gaseous MnBr(CO)2, name: bromodicarbonylmanganese
functional: ωB97X-D3(BJ)
Hirshfeld partial charge on manganese: 0.25 e
Hirshfeld partial charge on bromine: -0.32 e
Hirshfeld fragment charge of each CO ligand: 0.03 e
Mn Hirshfeld spin population: 3.99
Br Hirshfeld spin population: 0.11
Hirshfeld α − β electron population per carbonyl ligand: -0.05

gaseous MnO2F⁺, quartet, rearranged, cation of: fluorodioxomanganese
functional: ωB97X-D3(BJ)
Hirshfeld partial charge on manganese: 0.93 e
minimum Hirshfeld atomic charge q(O): 0.14 e
highest net charge on an individual oxygen atom from Hirshfeld population analysis: 0.15 e
Hirshfeld partial charge on fluorine: -0.23 e
Mn Hirshfeld spin population: 4.64
minimum O atomic spin population (Hirshfeld): -0.93

gaseous MnI(CO), name: carbonyliodomanganese
functional: ωB97X-D3(BJ)
Hirshfeld partial charge on manganese: 0.34 e
Hirshfeld partial charge on iodine: -0.27 e
Hirshfeld charge on the CO ligand: -0.07 e
Mn Hirshfeld spin population: 4.18
I Hirshfeld spin population: 0.07
Hirshfeld Nα − Nβ for the carbonyl ligand: -0.26

gaseous MnCl(CO)5⁻, doublet, anion of: pentacarbonylchloromanganese
functional: ωB97X-D3(BJ)
Hirshfeld partial charge on manganese: -0.10 e
Hirshfeld partial charge on chlorine: -0.54 e
lowest net charge of one carbonyl ligand from Hirshfeld population analysis: -0.15 e
most positive stockholder (Hirshfeld) charge on a single carbon monoxide ligand: -0.05 e
Mn Hirshfeld spin population: 0.54
Cl Hirshfeld spin population: 0.19

gaseous MnBr(CO)5⁻, doublet, anion of: bromopentacarbonylmanganese
functional: ωB97X-D3(BJ)
Hirshfeld partial charge on manganese: -0.11 e
Hirshfeld partial charge on bromine: -0.53 e
lowest net charge of one carbonyl ligand from Hirshfeld population analysis: -0.14 e
most positive stockholder (Hirshfeld) charge on a single carbon monoxide ligand: -0.05 e
Mn Hirshfeld spin population: 0.53
Br Hirshfeld spin population: 0.22

gaseous Mn(iPr-amd)⁺, sextet, cation of: (N,N'-diisopropylacetamidinato)manganese
functional: ωB97X-D3(BJ)
Hirshfeld partial charge on manganese: 0.80 e
Hirshfeld charge on the N,N'-diisopropylacetamidinato ligand: 0.20 e
Mn Hirshfeld spin population: 4.70
Hirshfeld spin population on the N,N'-diisopropylacetamidinato ligand: 0.29

gaseous Mn(MeCp)(CO)⁻, quartet, anion of: carbonyl(methylcyclopentadienyl)manganese
functional: ωB97X-D3(BJ)
Hirshfeld partial charge on manganese: 0.04 e
net Hirshfeld charge on the C₅H₄Me ligand: -0.45 e
Hirshfeld charge on the CO ligand: -0.58 e
Mn Hirshfeld spin population: 3.49
Hirshfeld ρ_spin(MeCp): 0.16
Hirshfeld Nα − Nβ for the carbonyl ligand: -0.65

gaseous Mn(CO)5⁻, singlet, anion of: pentacarbonylmanganese
functional: ωB97X-D3(BJ)
Hirshfeld partial charge on manganese: -0.17 e
lowest net charge of one carbonyl ligand from Hirshfeld population analysis: -0.19 e
most positive stockholder (Hirshfeld) charge on a single carbon monoxide ligand: -0.12 e

gaseous MnI(CO)4⁻, doublet, anion of: tetracarbonyliodomanganese
functional: ωB97X-D3(BJ)
Hirshfeld partial charge on manganese: -0.12 e
Hirshfeld partial charge on iodine: -0.36 e
lowest net charge of one carbonyl ligand from Hirshfeld population analysis: -0.16 e
most positive stockholder (Hirshfeld) charge on a single carbon monoxide ligand: -0.09 e
Mn Hirshfeld spin population: 0.73
I Hirshfeld spin population: 0.07

gaseous MnOCl⁻, sextet, anion of: chlorooxomanganese
functional: ωB97X-D3(BJ)
Hirshfeld partial charge on manganese: 0.15 e
Hirshfeld partial charge on oxygen: -0.67 e
Hirshfeld partial charge on chlorine: -0.47 e
Mn Hirshfeld spin population: 4.66
O Hirshfeld spin population: 0.24
Cl Hirshfeld spin population: 0.10

gaseous MnBr(CO)3⁺, sextet, cation of: bromotricarbonylmanganese
functional: ωB97X-D3(BJ)
Hirshfeld partial charge on manganese: 0.41 e
Hirshfeld partial charge on bromine: -0.17 e
Hirshfeld fragment charge of each CO ligand: 0.25 e
Mn Hirshfeld spin population: 4.53
Br Hirshfeld spin population: 0.23
Hirshfeld α − β electron population per carbonyl ligand: 0.08

gaseous MnCl(CO)4⁺, sextet, cation of: tetracarbonylchloromanganese
functional: ωB97X-D3(BJ)
Hirshfeld partial charge on manganese: 0.38 e
Hirshfeld partial charge on chlorine: -0.23 e
lowest net charge of one carbonyl ligand from Hirshfeld population analysis: 0.19 e
most positive stockholder (Hirshfeld) charge on a single carbon monoxide ligand: 0.23 e
Mn Hirshfeld spin population: 4.53
Cl Hirshfeld spin population: 0.21

gaseous MnH(CO)⁺, sextet, cation of: carbonylhydridomanganese
functional: ωB97X-D3(BJ)
Hirshfeld partial charge on manganese: 0.80 e
Hirshfeld partial charge on hydrogen: -0.09 e
Hirshfeld charge on the CO ligand: 0.29 e
Mn Hirshfeld spin population: 4.95
H Hirshfeld spin population: 0.00
Hirshfeld Nα − Nβ for the carbonyl ligand: 0.05

gaseous Mn(OH)2⁻, quintet, anion of: dihydroxomanganese
functional: ωB97X-D3(BJ)
Hirshfeld partial charge on manganese: -0.15 e
net Hirshfeld charge per coordinated OH group: -0.42 e
Mn Hirshfeld spin population: 3.93
ρ_spin per OH ligand (Hirshfeld): 0.03

gaseous MnO(OH)⁻, sextet, anion of: hydroxooxomanganese
functional: ωB97X-D3(BJ)
Hirshfeld partial charge on manganese: 0.14 e
Hirshfeld (stockholder) charge of the terminal O directly attached to the central Mn: -0.71 e
OH group charge (Hirshfeld): -0.44 e
Mn Hirshfeld spin population: 4.69
unpaired spin population on the terminal O of the central Mn from Hirshfeld analysis: 0.20
Hirshfeld fragment spin population ρ_spin of the hydroxo ligand: 0.10

gaseous Mn(allyl)⁺, sextet, cation of: (allyl)manganese
functional: ωB97X-D3(BJ)
Hirshfeld partial charge on manganese: 0.84 e
net charge on the allyl group from Hirshfeld population analysis: 0.15 e
Mn Hirshfeld spin population: 4.71
Hirshfeld spin population on the allyl ligand: 0.28

gaseous MnCl2, name: manganese dichloride
functional: ωB97X-D3(BJ)
Hirshfeld partial charge on manganese: 0.56 e
Hirshfeld atomic charge of each Cl: -0.28 e
Mn Hirshfeld spin population: 4.76
integrated spin density on each Cl atom (Hirshfeld partitioning): 0.12

gaseous MnCl(CO)2, name: dicarbonylchloromanganese
functional: ωB97X-D3(BJ)
Hirshfeld partial charge on manganese: 0.27 e
Hirshfeld partial charge on chlorine: -0.33 e
Hirshfeld fragment charge of each CO ligand: 0.03 e
Mn Hirshfeld spin population: 4.00
Cl Hirshfeld spin population: 0.12
Hirshfeld α − β electron population per carbonyl ligand: -0.06

gaseous MnI3⁻, sextet, anion of: manganese triiodide
functional: ωB97X-D3(BJ)
Hirshfeld partial charge on manganese: 0.20 e
Hirshfeld atomic charge of each I: -0.40 e
Mn Hirshfeld spin population: 4.64
integrated spin density on each I atom (Hirshfeld partitioning): 0.12

gaseous MnCl(CO)5, name: pentacarbonylchloromanganese
functional: ωB97X-D3(BJ)
Hirshfeld partial charge on manganese: -0.04 e
Hirshfeld partial charge on chlorine: -0.28 e
lowest net charge of one carbonyl ligand from Hirshfeld population analysis: 0.00 e
most positive stockholder (Hirshfeld) charge on a single carbon monoxide ligand: 0.08 e